r²SCAN + transition-state theory predicts that H_i defect in amorphous In-Ga-Zn oxide, cation ratio In:Ga:Zn = 3:2:1 (174-atom sample no. 5) (remark: a learned potential made the glass; the activation energy is too high, to judge by measurements) has a lg(D0 / cm² s⁻¹), charge state +1, Arrhenius fit over 100–400 °C of -2.7.